Simulation summary

TiFe4In (F-43m) by WC (remark: doubtful) -> calculated Eg 0.00 eV
Mg2Y3Sn (No. 164) by DFT-PBEsol -> calculated Eg 0.00 eV
NbRu5C4 (No. 123) by hybrid DFT (HSE06) -> calculated Eg 0.00 eV
C10H9BrN2O (No. 2) by DFT (LDA) -> calculated Eg 3.02 eV
CoCu2Al4 (No. 166) by hybrid DFT (HSE06) -> calculated Eg 0.00 eV
TiCo7 (Fm-3m), -1.5% biaxial strain in the (001) plane by DFT-PBEsol -> calculated Eg 0.00 eV
Hf2NbTl (Cmcm) by hybrid DFT (HSE06) -> calculated Eg 0.00 eV
hexagonal-diamond germanium, under biaxial strain of +1.5% in the (11-20) plane by GFN1-xTB (tight binding) -> calculated Eg 0.00 eV
LiLa2NbO6 (R3) by hybrid DFT (HSE06) -> calculated Eg 5.32 eV
OF2 (Pnma), at 2 GPa by HSEsol -> calculated Eg 5.04 eV
TiTeSe2 (Pm), +3.6% uniaxial strain along [100] by r2SCAN+rVV10 -> calculated Eg 0.00 eV
Mg3CdSn2O6 (No. 99) by HSEsol -> calculated Eg 0.89 eV
Sr3Zn6Ga3PbGe2 (No. 42) by DFT (r2SCAN) -> calculated Eg 0.00 eV
HgIn7 (No. 225) by hybrid DFT (HSE06) -> calculated Eg 0.00 eV
SbPS2Se2 (P1) by DD-r2SCANH -> calculated Eg 1.81 eV
Sb4AlP5 (I-4m2) by hybrid DFT (HSE06) -> calculated Eg 0.00 eV